Calculated properties

Y<sub>8</sub>P<sub>4</sub>Te<sub>3</sub>Se (Imm2, #44) was studied in r2SCAN, where its V/N equals 25.4 Å^3/atom.